{"compound": "In3ScCa2O8", "space_group": "#8", "method": "DFT-r2SCAN", "remark": "doubtful", "directionally averaged hole effective mass (harmonic mean) [m0]": 2.386}
{"compound": "Ni2PdPt", "system": "(11-20)-oriented film, about 8 Å thick, with Co for the outermost Pd", "method": "DFT-r2SCAN", "vacuum work function [eV]": 4.52}